Calculated properties

Formula  Space group  Case  Method  Remark  Result  lab value
MoAlB MAB phase  Cmcm  -  LDA  -  density of states within about 0.4 eV of the Fermi level 0.231 states/eV per atom  -
(10-10)-oriented hexagonal diamond silicon surface  P6<sub>3</sub>/mmc  13.3-Å-thick slab passivated with hydrogen  PET-OMat-S (machine-learned potential)  -  surface energy relative to the bulk and H2 molecules 0.081 J/m²  -
Sb<sub>4</sub>S<sub>3</sub>Te<sub>3</sub>  -  neutral Sb-on-S antisite defect (6-fold site) in a sheet, periodic cell with 20 atoms  r2SCAN+D3(BJ)  -  work function 5.27 eV  -
phenacite-type germanium nitride  -  -  MACE-MPA-0 (machine-learned potential)  -  energy of formation -0.11 eV per atom  Ge3N4 (phase not stated): formation enthalpy -15.1 kcal/mol (298 K)
ZnTe  F-43m  (110) surface, 6.6 Å film  PBE0@PBE  -  electron affinity 3.02 eV  ZnTe (F-43m): electron affinity 3.5 eV (300 K)
GaAlP<sub>2</sub>  P3m1  -  PBE+D3(BJ)  -  volume 20.5 Å³ per atom  -
Ge<sub>2</sub>SiN<sub>4</sub>  P2<sub>1</sub>/m  -  LDA  -  shortest distance between two atoms 1.723 Å  -
GeSi<sub>3</sub>O<sub>8</sub>  P2/m  B dopant on a Si site (site 1 of 2), site fraction 1/12  PBE+D3  -  calculated widest gap near the Fermi level 3.760 eV; calculated gap between filled and empty levels 0.000 eV  -
(10-10)-oriented NiAs-type chromium antimonide surface  -  13.5 Å slab  LDA  -  work function 4.94 eV  -
(11-20)-oriented AuAlTe<sub>2</sub> surface  P3m1  6.6 Å slab  r2SCAN  -  electron affinity 4.71 eV  -
Sc<sub>4</sub>InN<sub>5</sub>  C2/m  O dopant on a N site (next to 1 In and 5 Sc), site fraction 1/15  PBE  -  substitution energy -2.77 eV  -
HfTaCN  R3m  neutral C-on-N antisite defect, supercell size: 28 atoms, reference: pure elements  PET-OMat-S (machine-learned potential)  -  defect formation energy 1.11 eV  -
CaBGeP  -  (100) film, about 8 Å thick (on the ordered crystal's own axes), with Pb for the outermost Ge  r2SCAN  -  calculated band gap 0.00 eV  -
As<sub>4</sub>S<sub>3</sub>Se<sub>3</sub>  Cm  two-dimensional crystal, layer number N = 1  LDA  -  electron affinity 4.47 eV  -
Ni<sub>2</sub>Cl<sub>3</sub>Br  C2/m  two-dimensional crystal, layer number N = 1  PBE  -  largest spin moment on one atom 1.472 μB  -
zinc-blende gallium antimonide  -  Sn dopant on a Sb site, site fraction 1/16  PET-OMAD-S (machine-learned potential)  -  substitution energy 0.62 eV  -
(001)-oriented scheelite-type CaZnF<sub>4</sub> surface  -  8.2 Å slab  PET-MAD-S 1.6 (machine-learned potential)  -  surface energy 0.62 J/m²  -
antiperovskite Ti<sub>3</sub>InC  Pm-3m  Mg dopant on an In site, Mg doping level: 25%  WC  -  density of states within about 0.4 eV of the Fermi level 0.670 states/eV per atom  -
CoCu<sub>5</sub>  P2/m  -  MEAM (force field)  -  shear modulus (Hill average) 55.37 GPa; Young's modulus (Hill average) 148.5 GPa; Poisson's ratio (Hill average) 0.341; longitudinal speed of sound in a polycrystal 5.090 km/s; transverse speed of sound in a polycrystal 2.500 km/s; elastic Debye temperature 367.5 K  -
Mg<sub>2</sub>Li<sub>3</sub>NiIn<sub>2</sub>  P-4m2  -  PBE  -  density of states within about 0.4 eV of the Fermi level 0.347 states/eV per atom; energy of mixing from MgNi2In and MgLi2In in the Fm-3m structure -11.90 meV/atom  -
(100)-oriented PdNiGe<sub>2</sub> surface  Pmn2<sub>1</sub>  3.5 Å slab  r2SCAN  -  density of states within about 0.2 eV of the Fermi level 0.542 states/eV per atom  -
GeBi<sub>2</sub>Sb<sub>2</sub>Te<sub>7</sub>  P3m1  neutral Sb-on-Bi antisite defect (site 1 of 2), periodic cell with 36 atoms  rev-vdW-DF2  -  mean outward shift of the defect site's first shell of neighbours -0.050 Å; largest shift of a host atom 0.068 Å  -
MgHg<sub>4</sub>S<sub>5</sub>  R3m  -  PET-OMAD-S (machine-learned potential)  -  volume 24.7 Å³ per atom  -
Cs2IBr  I4/mmm  neutral Br vacancy, under -0.8% of biaxial strain in the (001) plane, 32-atom cell, from the pure elements  PET-OMat-S (machine-learned potential)  -  defect formation energy 3.60 eV  -
InGaPSb  Pm  Cd substituting for In (site 1 of 2), 1 in 8  PBE+D3(BJ)  doubtful: it includes the strain energy of another functional's geometry  substitution energy 0.35 eV  -
Ga2CO  P3m1  -  PBEsol  -  elastic constant C33 216.3 GPa; elastic constant C44 63.36 GPa  -
HfWC  -  film, in (11-20) orientation,, thickness of about 8 Å, with substitution of the outermost Hf by Ta  r2SCAN  -  work function 3.82 eV  -
Ga<sub>3</sub>AlAs<sub>4</sub>  Pm  neutral missing As atom (site 2 of 4), periodic cell with 32 atoms  PBE  -  mean outward shift of the defect site's first shell of neighbours -0.196 Å; largest shift of a host atom 0.554 Å  -
Sc<sub>2</sub>TaNbO<sub>8</sub>  Cm  -  r2SCAN  doubtful: it includes the strain energy of another functional's geometry  energy of mixing from ScTaO4 and ScNbO4 in the Cmc21 structure 1.458 meV/atom  -
Ba3HfTi2O9  Cmm2  neutral Cu interstitial, 30-atom cell  optB88-vdW  -  calculated widest gap near the Fermi level 1.491 eV; calculated gap between filled and empty levels 0.000 eV  -
LiNbO3-type ZnSnO3  R3c  Al substituting for Sn, 1 in 8  r2SCAN  -  net spin moment of the cell 1 μB; largest spin moment on one atom 0.095 μB  -
WMoO<sub>6</sub>  Pc  Cl dopant on an O site (site 3 of 6), Cl doping level: 8.33%  PBE  -  mean distance from the doped site to its 2 nearest neighbours 2.684 Å; change in volume per atom 15.47 %  -